a hexagonal Hf<sub>4</sub>GeC<sub>2</sub>Bi(11-20) slab (space group P-6m2, hexagonal) (6.7 Å thick film) was studied in r²SCAN, where its calculated bandgap equals 0.00 eV.

Experiment gives bulk NiS2 (Pa-3) a band gap of 0.27 eV. an orthorhombic NiS<sub>2</sub>(100) slab (space group Pnnm, orthorhombic) (18.1 Å thick film) was studied in HSE, where its calculated bandgap equals 0.00 eV.

Within LDA, triclinic Y<sub>3</sub>Sc<sub>3</sub>SiSe<sub>3</sub>S<sub>2</sub> (space group P1, triclinic) is found to have a calculated bandgap of 0.00 eV.

Within GW (G0W0 from r2SCAN), trigonal MnCr<sub>2</sub>O<sub>8</sub> (space group P-3, trigonal) is found to have a calculated bandgap of 2.87 eV.